Computed values

crystal, system, method, remark, result
"Si(100)-(2×1), with one H on each dimer atom", "surface Si atom (bonded to H and 2 Si, and to Cl of the adsorbate; level with the adsorbate-free surface's top heavy atom) beside reacted SnCl4 (split into Cl3Sn (on Si) and Cl (on Si)), coverage 0.85 per nm²", r2SCAN+rVV10, other products may be lower, d(Si–H) 1.49 Å; minimum Si–Si bond length 2.33 Å; largest bond length d(Si–Si) 2.34 Å; distance from surface Si to the bonded Cl atom of the adsorbate 2.06 Å
α-cristobalite SiO2(101) with 4.9 single silanols per nm², "Si atom (in C2H8NOSi; bonded to H, O and N, and to O of the surface) of the adsorbed product of the step O-SiH(NMe2)2* + H2O → O-SiH(NMe2)(OH)* + HNMe2 (earlier: SiH(NMe2)3 binds at O-H and loses NMe2 as HNMe2), coverage 0.61 per nm²", r2SCAN+rVV10, the product may have lower forms, d(Si–H) 1.48 Å; d(Si–O) 1.65 Å; d(Si–N) 1.70 Å; adsorbate–surface Si–O bond length 1.62 Å; vertical position with respect to the top non-H surface atom prior to adsorption 1.4 Å